| compound | space group | system | method | result |
|---|---|---|---|---|
| Hf₂Ti₂CN₃ | R3̄m | - | PBEsol | density of states within about 0.4 eV of the Fermi level 0.314 states/eV per atom |
| LiC6 | Cmmm | N substituting for C, 1 in 24 | r2SCAN | density of states within about 0.4 eV of the Fermi level 0.149 states/eV per atom |
| MoReS2Te2 | Imm2 | P substituting for S (next to 2 Mo and 1 Re), 1 in 8 | r2SCAN | density of states within about 0.4 eV of the Fermi level 0.451 states/eV per atom |
| TiW7 | P2/m | neutral Ti-on-W antisite (site 2 of 4), 32-atom cell | PBE | density of states within about 0.4 eV of the Fermi level 0.547 states/eV per atom |
| Si₂CGe | P3m1 | - | PBEsol+D3(BJ) | density of states within about 0.4 eV of the Fermi level 0.196 states/eV per atom |
| CoIrPt4Ni2Si8 | Cm | - | PBE | density of states within about 0.4 eV of the Fermi level 0.283 states/eV per atom; energy of mixing from IrPt2NiSi4 and CoPt2NiSi4 in the Pm structure 0.707 meV/atom |
| TaNbN₂ | Imm2 | S incorporated on the N sublattice (S_N) (next to 4 Nb and 2 Ta), 1 in 16 | r2SCAN | density of states within about 0.4 eV of the Fermi level 0.088 states/eV per atom |
| Hf₂Zr₂C₃ | R3m | - | WC | density of states within about 0.4 eV of the Fermi level 0.369 states/eV per atom |